Simulation summary

formula  case  method  remark  result
HF-containing peracetic acid (aq) oxidation of the Si-Ge bond of SiH3-GeH3 (SiGe cluster model)  3 extra explicit H2O, preassociated etchant at 1 mol/L, concerted oxidation  ωB97M-V/SMD//B3LYP-D4  this method missed its lab check  electronic energy ΔE of the prereaction complex referenced to the free reactants -21.3 kJ mol⁻¹; electronic energy of the transition state relative to the separated reactants (Si-O forms, Ge-O forms, Si-Ge breaks, O-O breaks and 2 H transfers) 69.9 kJ/mol; electronic energy of the post-reactive complex measured from the reactants at infinite separation -461.6 kJ mol⁻¹
gaseous NI2  name: nitrogen diiodide  binary-encounter-Bethe (BEB) theory on G0W0 levels//ωB97X-D3(BJ)  not checked against measurements  total electron-impact ionization cross section at 10 eV 0.142 Å²; total electron-impact ionization cross section at 12 eV 1.41 Å²; total electron-impact ionization cross section at 15 eV 3.62 Å²; total electron-impact ionization cross section at 20 eV 6.71 Å²; total electron-impact ionization cross section at 30 eV 10.3 Å²; total electron-impact ionization cross section at 50 eV 12.5 Å²
Fe adatom on free-standing graphene with a H-passivated six-atom pore (one ring missing), one H on each of the 6 rim atoms  -  RPBE on r2SCAN+rVV10 geometries  the same calculation in r2SCAN+rVV10 missed its lab check; the top is a crossing of two electronic states  saddle-point energy for passing through, measured from the free-atom limit 0.29 eV; energy change from an adatom on the pristine sheet to the transition state for crossing the sheet 0.27 eV
amorphous In-Ga oxide (In:Ga = 1:5)  O atom (neighbours Ga at 1.87 Å (which has 4 O), Ga at 1.98 Å (4 O), Ga at 1.99 Å (4 O), In at 2.28 Å (6 O); H at 2.28 Å; 2.28 Å from the defect) at an O vacancy holding two H (charge 0; as two H on metals; the missing O was bonded to 3 Ga; nearest metals Ga at 2.0 Å, Ga at 2.1 Å, Ga at 2.5 Å, Ga at 3.4 Å and In at 3.5 Å)  HSE06 on r2SCAN geometries  such values missed their lab check; a learned potential made the glass  ¹⁷O C_Q -1.81 MHz; quadrupolar asymmetry parameter ηQ 0.87